gas-phase protolysis Pt(MeCp)(CH3)3 + CH3CH(CH3)OH → Pt(CH3CH(CH3)O)(MeCp)(CH3)2 + CH4
functional: ωB97X-D3(BJ)
entropy of reaction at 298 K and 1 bar: -63.5 J/(mol K)
ΔZPE_rxn: -3.3 kJ mol⁻¹

protolytic elimination of H₂ from RhH(CO)₄ + HI to form RhI(CO)₄ in the gas phase
functional: ωB97X-D3(BJ)
entropy of reaction at 298 K and 1 bar: -27.9 J/(mol K)
ΔZPE_rxn: -6.9 kJ mol⁻¹

protolytic elimination of C₂H₆ from Ga(C₂H₅)₃ + HCl to form Ga(C₂H₅)₂Cl in the gas phase
functional: ωB97X-D3(BJ)
entropy of reaction at 298 K and 1 bar: 4.7 J/(mol K)
ΔZPE_rxn: 14.2 kJ mol⁻¹

the gas-phase oxidative addition Pt(CH3)2(cod) + SiH2Cl2 → PtH(SiHCl2)(CH3)2(cod), cod: 1,5-cyclooctadiene
functional: ωB97X-D3(BJ)
entropy of reaction at 298 K and 1 bar: -183.9 J/(mol K)
ΔZPE_rxn: 10.3 kJ mol⁻¹

gas-phase reaction CH3C(O)OH + Si(OH)3(Si(OH)3) → SiH(OH)3 + Si(OH)3(OC(O)(CH3)), second reactant: a molecular model of an oxygen vacancy, which is an Si-Si bond; surface modeled: silica
functional: ωB97X-D3(BJ)
entropy of reaction at 298 K and 1 bar: 6.7 J/(mol K)
ΔZPE_rxn: -5.0 kJ mol⁻¹

gas-phase reaction MoO2Cl2 + C6H5OH → MoO(OC6H5)(OH)Cl2, second reactant: a molecular model of a phenolic hydroxyl; surface modeled: an oxidised carbon mask, or a resist
functional: ωB97X-D3(BJ)
entropy of reaction at 298 K and 1 bar: -169.8 J/(mol K)
ΔZPE_rxn: 1.5 kJ mol⁻¹

homogeneous gas reaction RuO₄ + HI → RuO₃(OH)I (addition route)
functional: ωB97X-D3(BJ)
remark: a species has a lower, rearranged form
entropy of reaction at 298 K and 1 bar: -114.1 J/(mol K)
ΔZPE_rxn: 15.0 kJ mol⁻¹

gas-phase reaction Al(CH3CH(CH3)O)(CH3)2 + Si(OOH)(OSiH3)3 → Al(OOSi(OSiH3)3)(CH3CH(CH3)O)(CH3) + CH4, second reactant: a molecular model of a hydroperoxide; surface modeled: silica
functional: ωB97X-D3(BJ)
remark: the new group bends back onto the metal, which a surface may not allow
entropy of reaction at 298 K and 1 bar: -111.4 J/(mol K)
ΔZPE_rxn: 2.8 kJ mol⁻¹

insertion Al(CH₃)₂Cl(g) + SiH₂(g) → Al(SiH₂CH₃)(CH₃)Cl(g)
functional: ωB97X-D3(BJ)
entropy of reaction at 298 K and 1 bar: -147.3 J/(mol K)
ΔZPE_rxn: 18.3 kJ mol⁻¹

gas-phase reaction of CuI with H₂ giving the oxidative-addition product CuH₂I
functional: ωB97X-D3(BJ)
remark: a species has a lower, rearranged form; the path may end in a higher isomer of the product; a species is a high-lying triplet, not what would really form
entropy of reaction at 298 K and 1 bar: -77.6 J/(mol K)
ΔZPE_rxn: -1.9 kJ mol⁻¹

gas-phase reaction of Ru(C₆H₆) with SiH₄ giving the oxidative-addition product RuH(C₆H₆)(SiH₃)
functional: ωB97X-D3(BJ) (ωB97X-V for some structures)
entropy of reaction at 298 K and 1 bar: -134.5 J/(mol K)
ΔZPE_rxn: 9.2 kJ mol⁻¹

silylation channel of the gas-phase Al(CH₃)₂Cl + SiH₄ reaction leading to Al(SiH₃)(CH₃)₂ + HCl
functional: ωB97X-D3(BJ)
entropy of reaction at 298 K and 1 bar: 18.1 J/(mol K)
ΔZPE_rxn: -5.4 kJ mol⁻¹

protolytic elimination of CH₄ from Zn(CH₃)₂ + HCl to form Zn(CH₃)Cl in the gas phase
functional: ωB97X-D3(BJ)
entropy of reaction at 298 K and 1 bar: -13.6 J/(mol K)
ΔZPE_rxn: 11.3 kJ mol⁻¹

gas-phase reaction Al(CH3CH(CH3)O)(CH3)2 + Si(OH)(CH3)(OSiH3)2 → Al(OSi(CH3)(OSiH3)2)(CH3CH(CH3)O)(CH3) + CH4, second reactant: a molecular model of a silanol beside a methyl; surface modeled: a low-k organosilicate
functional: ωB97X-D3(BJ)
remark: the new group bends back onto the metal, which a surface may not allow
entropy of reaction at 298 K and 1 bar: -115.5 J/(mol K)
ΔZPE_rxn: 8.1 kJ mol⁻¹

the gas-phase silylation TiF4 + SiH2Cl2 → Ti(SiHCl2)F3 + HF
functional: ωB97X-D3(BJ)
entropy of reaction at 298 K and 1 bar: 7.8 J/(mol K)
ΔZPE_rxn: -2.9 kJ mol⁻¹

gas-phase protolysis Rh(acac)(cod) + HI → Rh(cod)I + Hacac, Hacac: acetylacetone (enol), acac: acetylacetonate, cod: 1,5-cyclooctadiene
functional: ωB97X-D3(BJ)
entropy of reaction at 298 K and 1 bar: 54.3 J/(mol K)
ΔZPE_rxn: 11.9 kJ mol⁻¹

the gas-phase reaction Hf(CH3)2Cp2 + SiF(OH)(OSiH3)2 → Hf(OSiF(OSiH3)2)(CH3)2Cp + CpH, second reactant: a molecular model of a silanol beside a fluoride; surface modeled: silica
functional: ωB97X-D3(BJ)
entropy of reaction at 298 K and 1 bar: 3.3 J/(mol K)
ΔZPE_rxn: -7.0 kJ mol⁻¹

gas-phase oxidative addition Ru(dmbd)(CO)2 + SiH2Cl2 → RuH(SiHCl2)(dmbd)(CO)2, dmbd: 2,3-dimethylbutadiene
functional: ωB97X-D3(BJ)
remark: the bond is only partly broken in the product
entropy of reaction at 298 K and 1 bar: -188.2 J/(mol K)
ΔZPE_rxn: 5.9 kJ mol⁻¹

the gas-phase ligand exchange AlF3 + SiH3N(CH3)2 → Al(N(CH3)2)F2 + SiH3F
functional: ωB97X-D3(BJ)
entropy of reaction at 298 K and 1 bar: -7.5 J/(mol K)
ΔZPE_rxn: 0.4 kJ mol⁻¹

gas-phase reaction Al(CH3)3 + Si(OH)3(Si(OH)3) → Al(Si(OH)3)(CH3)2 + Si(OH)3(CH3), second reactant: a molecular model of an oxygen vacancy, which is an Si-Si bond; surface modeled: silica
functional: ωB97X-D3(BJ)
remark: the pair has a much lower bound form, so the molecule may stay on the site instead
entropy of reaction at 298 K and 1 bar: 38.5 J/(mol K)
ΔZPE_rxn: 0.9 kJ mol⁻¹

the gas-phase reaction Al(CH3)3 + Si(OCH3)(OSiH3)3 → Al(CH3O)(CH3)2 + Si(CH3)(OSiH3)3, second reactant: a molecular model of a methoxy group; surface modeled: silica
functional: ωB97X-D3(BJ)
entropy of reaction at 298 K and 1 bar: -14.8 J/(mol K)
ΔZPE_rxn: 4.6 kJ mol⁻¹

the gas-phase reaction MoF6 + C6H5OH → Mo(OC6H5)F5 + HF, second reactant: a molecular model of a phenolic hydroxyl; surface modeled: an oxidised carbon mask, or a resist
functional: ωB97X-D3(BJ)
entropy of reaction at 298 K and 1 bar: -15.6 J/(mol K)
ΔZPE_rxn: -6.9 kJ mol⁻¹

protolytic elimination of HF from IrF₆ + CH₃OH to form Ir(CH₃O)F₅ in the gas phase
functional: ωB97X-D3(BJ)
entropy of reaction at 298 K and 1 bar: 1.4 J/(mol K)
ΔZPE_rxn: -7.6 kJ mol⁻¹

gas-phase reaction HfCl4 + SiH(OSiH3)3 → HfHCl3 + SiCl(OSiH3)3, second reactant: a molecular model of a hydride; surface modeled: silica
functional: ωB97X-D3(BJ)
entropy of reaction at 298 K and 1 bar: 32.5 J/(mol K)
ΔZPE_rxn: -5.9 kJ mol⁻¹